First-principles data

We ran ωB97X-D3(BJ) on the transition state of the gas-phase reaction SiCl3(CH2CH2CH3) + SiH3OSiOSiH3 → SiCl(OSiH3)2(SiCl2(CH2CH2CH3)) (singlet path; second reactant: a molecular model of a twofold Si, which is a silylene; surface modeled: silica) and found that its imaginary frequency magnitude is 155 cm-1 and its sum of Hirshfeld atomic charges Σq over the fragment from reactant 1 is -0.15 e.
When the transition state of the gas-phase reaction Ru(dmbd)(CO)2 + Si(OH)(NH2)3 → RuH(OSi(NH2)3)(dmbd)(CO)2 (singlet path; second reactant: a molecular model of a silanol on nitride; surface modeled: silicon nitride; dmbd: 2,3-dimethylbutadiene) is calculated with ωB97X-D3(BJ), the imaginary frequency magnitude is 1204 cm-1 and the sum of Hirshfeld atomic charges Σq over the fragment from reactant 1 is 0.25 e.
We ran ωB97X-D3(BJ) on the transition state of the gas-phase reaction Hf(MeCp)2(CH3)2 + SiH3OH → Hf(OSiH3)(MeCp)(CH3)2 + MeCpH (singlet path; second reactant: a molecular model of a lone silanol, in its smallest model; surface modeled: silica; MeCpH: 1-methylcyclopentadiene) and found that its imaginary frequency magnitude is 1197 cm-1 and its sum of Hirshfeld atomic charges Σq over the fragment from reactant 1 is 0.07 e.
When the transition state of the gas-phase ligand exchange Ir(acac)(CO)2 + BH3 → IrH(CO)2 + BH2OC(CH3)(CHC(CH3)(O)) (singlet path, step 2 of 2; acac: acetylacetonate) is calculated with ωB97X-D3(BJ), the imaginary frequency magnitude is 285 cm-1, the r(Ir–B) for the extra bond linking the two reactants is 2.38 Å, the MBO of the extra Ir–B bond between the two reactants is 0.50 and the sum of Hirshfeld atomic charges Σq over the fragment from reactant 1 is 0.15 e.
We ran ωB97X-D3(BJ) on the saddle point for the gas-phase MoO2F2 + Si2H6 → MoH(O)2F + SiH3SiH2F ligand-exchange reaction (singlet path) and found that its imaginary frequency magnitude is 180 cm-1, its r(Mo–Si) for the extra bond linking the two reactants is 3.05 Å, its MBO of the extra Mo–Si bond between the two reactants is 0.20 and its sum of Hirshfeld atomic charges Σq over the fragment from reactant 1 is -0.07 e.
When the transition state of the gas-phase oxidative addition Rh(acac) + SiH2Cl2 → RhH(SiHCl2)(acac) (singlet path, step 2 of 2; acac: acetylacetonate) is calculated with ωB97X-D3(BJ), the imaginary frequency magnitude is 56 cm-1, the r(Rh–Cl) for the extra bond linking the two reactants is 2.44 Å, the MBO of the extra Rh–Cl bond between the two reactants is 0.40 and the sum of Hirshfeld atomic charges Σq over the fragment from reactant 1 is -0.03 e.
When the saddle point for the gas-phase MoO2Cl2 + Zn(C2H5)2 → MoO2(C2H5)Cl + Zn(C2H5)Cl ligand-exchange reaction (singlet path) is calculated with ωB97X-D3(BJ), the imaginary frequency magnitude is 102 cm-1 and the sum of Hirshfeld atomic charges Σq over the fragment from reactant 1 is -0.02 e.
We ran ωB97X-D3(BJ) on the transition state for conversion of MoO2I2 and HCOOH into MoO2(HCOO)I and HI by homogeneous vapor-phase protonolysis (singlet path) and found that its imaginary frequency magnitude is 121 cm-1 and its sum of Hirshfeld atomic charges Σq over the fragment from reactant 1 is 0.15 e.